First-principles data

r2SCAN gives the (100) surface plane of orthorhombic nickel germanide (#62) (10.6 Å film) a surface energy of 1.96 J/m².